According to r2SCAN meta-GGA, rhombohedral CuPdMgLa [R3m, no. 160] has a mean Bader charge (La) of 1.42 e, a mean Bader charge (Mg) of 1.44 e, a mean Bader charge (Pd) of -1.76 e and a mean Bader charge (Cu) of -1.10 e.
According to r2SCAN meta-GGA, orthorhombic Zn6CuTi [Amm2, no. 38] has a mean Bader charge (Ti) of 1.23 e, a mean Bader charge (Cu) of -0.14 e and a mean Bader charge (Zn) of -0.18 e.
According to r2SCAN meta-GGA, monoclinic Li5GeP3 [P21/c, no. 14] has a mean Bader charge (Li) of 0.87 e, a mean Bader charge (Ge) of 0.64 e and a mean Bader charge (P) of -1.67 e.
According to r2SCAN meta-GGA, orthorhombic Mg3O2H2F4 [Pnnm, no. 58] has a mean Bader charge (Mg) of 1.78 e, a mean Bader charge (O) of -1.46 e, a mean Bader charge (H) of 0.60 e and a mean Bader charge (F) of -0.91 e.
At the r2SCAN meta-GGA level, orthorhombic GaTi4C2 [Cmcm, no. 63] shows a mean Bader charge (Ti) of 1.41 e, a mean Bader charge (Ga) of -1.53 e and a mean Bader charge (C) of -2.06 e.
At the r2SCAN meta-GGA level, monoclinic Sn2Pd3Mg [C2/m, no. 12] shows a mean Bader charge (Mg) of 1.58 e, a mean Bader charge (Pd) of -0.81 e and a mean Bader charge (Sn) of 0.43 e.
At the r2SCAN meta-GGA level, monoclinic Ga2Au12Ag5 [C2/m, no. 12] shows a mean Bader charge (Ag) of 0.25 e, a mean Bader charge (Au) of -0.24 e and a mean Bader charge (Ga) of 0.79 e.
According to r2SCAN+rVV10, orthorhombic ZnBa2As2 [Cmc21, no. 36] has a mean Bader charge (Ba) of 1.31 e, a mean Bader charge (Zn) of 0.31 e and a mean Bader charge (As) of -1.47 e.
According to r2SCAN meta-GGA, CrAu5 [Amm2] has a mean Bader charge (Cr) of 0.93 e and a mean Bader charge (Au) of -0.19 e.
At the r2SCAN meta-GGA level, orthorhombic Ga5Cu3Ca2 [Ibam, no. 72] shows a mean Bader charge (Ca) of 1.39 e, a mean Bader charge (Cu) of -0.53 e and a mean Bader charge (Ga) of -0.24 e.
According to r2SCAN meta-GGA, monoclinic ordered Ba2Sn0.5Ge0.5 [C2/c, no. 15] has a mean Bader charge (Ba) of 1.02 e, a mean Bader charge (Sn) of -2.25 e and a mean Bader charge (Ge) of -1.84 e.
At the r2SCAN meta-GGA level, Ba2Sb2O5 [Pnma] shows a mean Bader charge (Ba) of 1.62 e, a mean Bader charge (Sb) of 1.77 e and a mean Bader charge (O) of -1.36 e.
At the r2SCAN+rVV10 level, orthorhombic Ba4Sb2SiS11 [Cmc21, no. 36] shows a mean Bader charge (Ba) of 1.52 e, a mean Bader charge (Sb) of 1.23 e, a mean Bader charge (Si) of 2.69 e and a mean Bader charge (S) of -1.02 e.
According to r2SCAN+rVV10, Y8Bi3Sb3 [C2] has a mean Bader charge (Y) of 1.46 e, a mean Bader charge (Bi) of -1.89 e and a mean Bader charge (Sb) of -2.01 e.
According to r2SCAN+rVV10, trigonal Bi6PtBa2 [P-3m1, no. 164] has a mean Bader charge (Ba) of 1.21 e, a mean Bader charge (Pt) of -0.88 e and a mean Bader charge (Bi) of -0.26 e.
At the r2SCAN meta-GGA level, monoclinic Sn3Zn2O8 [C2/m, no. 12] shows a mean Bader charge (Zn) of 1.35 e, a mean Bader charge (Sn) of 2.54 e and a mean Bader charge (O) of -1.29 e.
According to r2SCAN+rVV10, monoclinic K2SiSeS2 [C2/m, no. 12] has a mean Bader charge (K) of 0.83 e, a mean Bader charge (Si) of 2.58 e, a mean Bader charge (Se) of -1.35 e and a mean Bader charge (S) of -1.45 e.
According to r2SCAN meta-GGA, rhombohedral ordered K0.25Li0.75BO2 [R-3, no. 148] has a mean Bader charge (K) of 0.85 e, a mean Bader charge (Li) of 0.90 e, a mean Bader charge (B) of 2.42 e and a mean Bader charge (O) of -1.66 e.
At the r2SCAN meta-GGA level, K2PbSi4O10 [P-1] shows a mean Bader charge (K) of 0.88 e, a mean Bader charge (Pb) of 1.42 e, a mean Bader charge (Si) of 3.33 e and a mean Bader charge (O) of -1.65 e.
At the r2SCAN meta-GGA level, monoclinic SnGa2Sc8 [C2/m, no. 12] shows a mean Bader charge (Sc) of 0.91 e, a mean Bader charge (Ga) of -2.44 e and a mean Bader charge (Sn) of -2.41 e.
According to r2SCAN meta-GGA, triclinic NbZr3Hf [P-1, no. 2] has a mean Bader charge (Hf) of -0.18 e, a mean Bader charge (Zr) of 0.29 e and a mean Bader charge (Nb) of -0.69 e.
According to r2SCAN meta-GGA, tetragonal Mo2BiLiO8 [I-4, no. 82] has a mean Bader charge (Li) of 0.94 e, a mean Bader charge (Bi) of 2.16 e, a mean Bader charge (Mo) of 2.75 e and a mean Bader charge (O) of -1.08 e.
According to r2SCAN meta-GGA, BaCu2S2 [I4/mmm] has a mean Bader charge (Ba) of 1.42 e, a mean Bader charge (Cu) of 0.45 e and a mean Bader charge (S) of -1.16 e.
According to r2SCAN meta-GGA, tetragonal Pa2KCs2O7 [I4/mmm, no. 139] has a mean Bader charge (Cs) of 0.85 e, a mean Bader charge (K) of 0.86 e, a mean Bader charge (Pa) of 2.94 e and a mean Bader charge (O) of -1.21 e.
According to r2SCAN+rVV10, orthorhombic La3P2Te [Immm, no. 71] has a mean Bader charge (La) of 1.64 e, a mean Bader charge (P) of -1.80 e and a mean Bader charge (Te) of -1.32 e.
According to r2SCAN+rVV10, cubic LaLiCs2At6 [Fm-3m, no. 225] has a mean Bader charge (Cs) of 0.85 e, a mean Bader charge (Li) of 0.90 e, a mean Bader charge (La) of 1.77 e and a mean Bader charge (At) of -0.73 e.
At the r2SCAN meta-GGA level, orthorhombic Sn4Cu2EuSr [Amm2, no. 38] shows a mean Bader charge (Sr) of 1.38 e, a mean Bader charge (Eu) of 1.33 e, a mean Bader charge (Cu) of -0.43 e and a mean Bader charge (Sn) of -0.46 e.
At the r2SCAN meta-GGA level, tetragonal InPt7Ho12 [I4/mcm, no. 140] shows a mean Bader charge (Ho) of 1.47 e, a mean Bader charge (Pt) of -2.28 e and a mean Bader charge (In) of -1.69 e.
At the r2SCAN meta-GGA level, orthorhombic AgRhLa [Cmcm, no. 63] shows a mean Bader charge (La) of 1.40 e, a mean Bader charge (Rh) of -1.00 e and a mean Bader charge (Ag) of -0.39 e.
At the r2SCAN meta-GGA level, xenotime-type EuAsO4 shows a mean Bader charge (Eu) of 2.24 e, a mean Bader charge (As) of 2.84 e and a mean Bader charge (O) of -1.27 e.
According to r2SCAN meta-GGA, CaSc2O4 [Cmcm] has a mean Bader charge (Ca) of 1.57 e, a mean Bader charge (Sc) of 2.06 e and a mean Bader charge (O) of -1.42 e.
According to r2SCAN meta-GGA, monoclinic Ag5SbS6 [C2/m, no. 12] has a mean Bader charge (Ag) of 0.54 e, a mean Bader charge (Sb) of 1.63 e and a mean Bader charge (S) of -0.72 e.